{"formula": "NaLi3Be2F8", "sg": "Ima2", "xc": "r²SCAN, of the electrons alone, at long wavelengths", "birefringence Δn": 0.002, "index of refraction (n)": 1.374}
{"formula": "Hg2In3", "sg": "I4/mmm", "xc": "r²SCAN, from the optical spectrum", "free-carrier plasma frequency ωp [eV]": 8.83}
{"formula": "TaMoN", "sg": "P4/nmm", "xc": "phonons alone in PBEsol, at 300 K, with spin-orbit coupling", "phonon-limited electrical resistivity at 300 K including spin-orbit coupling [micro-ohm cm]": 11.57, "conduction-electron mean free path at 300 K with spin-orbit effects included [nm]": 16.4}
{"formula": "CuGaSi2As4", "sg": "I-4", "xc": "HSE06 with spin-orbit coupling where it matters, at 300 K", "m*_DOS,e (HSE06) [m0]": 0.28}
{"formula": "Hf2CoCuSn2", "sg": "Pmn2_1", "xc": "r2SCAN meta-GGA", "volume [Å³ per atom]": 18}
{"formula": "Au3NbTe4", "sg": "P-43m", "xc": "r²SCAN+rVV10", "bulk modulus B0 [GPa]": 34}
{"formula": "Ba2Sr2AsPH2", "sg": "P2_1/m", "xc": "r²SCAN+rVV10", "volume [Å³ per atom]": 27}
{"formula": "Li3Ti4Pd2Pt2In3Sn", "sg": "Cm", "case": "start: r²SCAN", "xc": "G0W0@r²SCAN", "minimum direct band gap Eg (G0W0 on r2SCAN) [eV]": 0.88, "energy difference between the lowest direct and fundamental quasiparticle gaps (G₀W₀, r²SCAN starting point) [eV]": 0.06}
{"formula": "HfGeO4", "sg": "I41/a", "xc": "r²SCAN, quasi-harmonic to first order", "average linear CTE at 300 K (r2SCAN) [10⁻⁶/K]": 4.7, "average linear thermal expansion coefficient from 300 to 1000 K calculated with r2SCAN [10⁻⁶/K]": 6.0, "r2SCAN Grüneisen parameter γ at 300 K": 1.13, "αV BT (300 K, r²SCAN) [MPa/K]": 3.24}
{"formula": "GeSi15C16", "sg": "P-42m", "xc": "HSE06 hybrid DFT", "calculated Eg [eV]": 2.2}
{"formula": "strontium zinc oxide (SrZnO2)", "sg": "Cmcm", "xc": "a symmetry test for piezoelectricity", "max. k_t² [%]": 0.0, "largest d33 over all crystal orientations [pC/N]": 0.0, "magnitude of d33 along [001] [pC/N]": 0.0, "maximum longitudinal piezoelectric stress coefficient [C/m2]": 0.00, "largest thin-film transverse piezoelectric coefficient e31,f [C/m2]": 0.00, "maximum longitudinal piezoelectric voltage coefficient [mV m/N]": 0.0}
{"formula": "WMoO6", "sg": "R3", "xc": "r²SCAN+U", "volume [Å³ per atom]": 13}
{"formula": "LiRu7Rh4", "sg": "P3m1", "xc": "GGA-PBEsol", "bulk modulus B0 [GPa]": 245}
{"formula": "Heusler Ni2ZrGa", "sg": "Fm-3m", "xc": "r2SCAN meta-GGA", "net spin moment [μB/atom]": 0.0}
{"formula": "GeSi7C8", "sg": "Pmm2", "case": "carriers: holes", "xc": "a thermal average over PBEsol's bands (fitted to HSE06's, with spin-orbit coupling)", "remark": "not converged", "m*h,cond (HSE06 bands) [m0]": 0.692}
{"formula": "Ra2HgSn", "sg": "Fm-3m", "case": "temperature: 600, bands: hse06, carriers: holes, doping: 19", "xc": "phonons at Γ and the response to a field (r²SCAN)", "static dielectric constant used in AMSET": 49.8, "effective polar optical phonon energy [meV]": 9}
{"formula": "GeSb12O20", "sg": "I23", "xc": "r²SCAN with independent particles and HSE06's gap, at long wavelengths", "IPA birefringence Δn(0) in the static limit": 0.000, "long-wavelength refractive index (IPA)": 2.31}
{"formula": "Tl3BiF6", "sg": "P2_1/c", "case": "(112) surface", "xc": "r2SCAN meta-GGA", "E_surf [J/m²]": 0.1}
{"formula": "Ta3W2B12", "sg": "R-3m", "xc": "r²SCAN, harmonic", "maximum phonon wavenumber at the r2SCAN level [cm^-1]": 955, "lowest r2SCAN vibrational frequency among modes that double the unit cell (negative for an imaginary mode) [cm^-1]": 30, "r2SCAN upper-to-lower edge frequency ratio of the lowest phonon band gap (1 if no gap)": 1.41}
{"formula": "CdGa2GeAs4", "sg": "I-4", "xc": "Boltzmann equation in r²SCAN+rVV10", "remark": "without scattering by electrons", "max-to-min anisotropy ratio of the phonon thermal conductivity at 300 K from r²SCAN BTE calculations": 1.13, "lowest directional κL at 300 K (r2SCAN, phonon BTE) [W/m·K]": 11.08, "r²SCAN+rVV10 κl,avg at T = 300 K [W/m·K]": 12.1}
{"formula": "barium polonide (BaPo)", "sg": "P6_3/mmc", "case": "(10-10) surface", "xc": "r²SCAN+rVV10", "E_surf [J/m²]": 0.5}
{"formula": "SrLaAlTiO6", "sg": "F-43m", "xc": "HSE06 hybrid DFT", "calculated Eg [eV]": 4.5}
{"formula": "LiMg2Ag", "sg": "Fm-3m", "case": "(111) surface", "xc": "r2SCAN meta-GGA", "E_surf [J/m²]": 0.9}
{"formula": "diamond-cubic Ge", "sg": "Fd-3m", "xc": "r2SCAN meta-GGA", "bulk modulus B0 [GPa]": 71, "experimental value": "bulk modulus 75 GPa (diamond, 300 K)"}